Task: estimate the r2SCAN+rVV10 result for a surface O atom (bonded to 3 Hf, and to Hf of the adsorbate; 1.1 Å below the adsorbate-free surface's top heavy atom) beside the adsorbed product of the step O-HfBr3* + H2O → O-HfBr2(OH)* + HBr (earlier: HfBr4 binds at O-H and loses Br as HBr) on hydroxylated monoclinic HfO2(-111), with 2.3 terminal OH and 2.3 bridging OH per nm² (coverage 0.76 per nm²) (remark: the product may have lower forms).
Answer: distance from O to its nearest bonded Hf neighbour 2.12 Å, longest O–Hf bond length 2.41 Å and r(O_surf–Hf_ads) 2.16 Å